First-principles data

monoclinic hafnium oxide [P21/c], La(Hf)-V(O), charge -2, spin 1/2, on the O site with 3 Hf at a mean 2.08 Å, about C1 symmetry, nucleus: La with 7 O at 2.25 to 3.15 Å, part of the defect, 3.49 Å from the atom with the most spin by HSE (remark: hardly checked against measurements for such a metal; the isotropic part lacks core polarization) → lanthanum-139 principal hyperfine constant closest to zero -17.3 MHz, lanthanum-139 principal hyperfine constant A_2 (second largest in magnitude) -32.0 MHz, lanthanum-139 principal hyperfine constant A_zz (largest in magnitude) -38.2 MHz
WOI2 on the (110) surface of tungsten by detailed balance with unit sticking on r2SCAN+rVV10//rev-vdW-DF2 (remark: the same calculation in rev-vdW-DF2 missed its lab check on binding energies; some starts fell apart, so it may be short-lived) → log10 k_des (s⁻¹) at 200 °C -48.9, log10 k_des (s⁻¹) at 300 °C -37.1, log10 k_des (s⁻¹) at 400 °C -28.8